First-principles data

Compound, Space group, Method, Remark, Magnetization M [Bohr magnetons per atom]
AgNaXeO2, I41/amd, r²SCAN, -, 0.00
SnGaCa2N3, P21/c, r²SCAN, -, 0.00
MoScSbO6, P21, r2SCAN+rVV10, -, 0.00
AlScPdTe5, P4/nmm, r2SCAN+rVV10, -, 0.00
CoYSi, P63/mmc, r²SCAN, -, 0.00
FeGaGe2, P-3m1, r²SCAN, the magnetic order is undecided, 0.58
GdBrCl, R3m, r2SCAN+rVV10, the magnetic order is undecided, 2.67
TaHfCuTe5, C2/m, r2SCAN+rVV10, -, 0.00
Ni3AlSi2, P6/mmm, r²SCAN, -, 0.00
ZnSeF6, P-31c, r2SCAN+rVV10, -, 0.00
Hf2O3Se, P21/c, r2SCAN+rVV10, -, 0.00
WPt3, Pm-3m, r²SCAN, -, 0.47
Ga3VO6, Cm, r2SCAN+U, -, 0.00
Nb6Mn6Ge3SiBAs, P3, r²SCAN, -, 0.00
VMoO5, Pmn21, r2SCAN+rVV10, -, 0.00
TmSb, Fm-3m, r²SCAN, 4f moments left out, 0.00
VNb2O5, Pca21, r2SCAN+U, -, 0.00
RbSbO3, Pn-3, r²SCAN, -, 0.00
Pd2Co3V, P-62m, r²SCAN, -, 0.69
In2ScN3, P63mc, r²SCAN, -, 0.00
NiSi2Sb, R-3m, r2SCAN+rVV10, -, 0.00
BeZnTe2, Pca21, r2SCAN+rVV10, -, 0.00
RuNb2MgSe6, P63/mcm, r2SCAN+rVV10, -, 0.00
NiNa2KO2, I4/mmm, r²SCAN, the magnetic order is undecided, 0.00
BiSeO2, P1, r2SCAN+rVV10, -, 0.00
FeNb15O11, P4/mmm, r²SCAN, -, 0.00
In4C, P-1, r²SCAN, -, 0.00
SnMoBa2As4, P42/mcm, r²SCAN, -, 0.00
W2V2O9, R-3c, HSE06, -, 0.00
NiSe, F-43m, r2SCAN+rVV10, -, 0.00
Co2CrVSi2, P21/m, PBEsol, -, 0.00
Ba2Co3O8, I-42m, HSE06, -, 0.38